DFT-PBEsol gives CoAg2Al2 (R3m) a C13 of 72.47 GPa, a C33 of 220.2 GPa, a C44 of 31.79 GPa, a highest spin moment of any atom of 1.002 μB, a Poisson's ratio from the Hill-averaged bulk and shear moduli of 0.350 and an isotropic aggregate VP of 4.906 km/s. DFT (r2SCAN) gives a (110) surface slab of IrCoCuAl (thickness ~8 Å, Ga replacing the outermost Al atoms) a net magnetic moment μ of 0.47 Bohr magnetons per atom. r²SCAN+D3(BJ) predicts that NbSnS4 (C2/m, no. 12) has an average spacing between adjacent layers of 5.736 Å. DFT (r2SCAN) gives Ti2NbFe (Cmmm, no. 65) a θD from elastic constants of 402.0 K.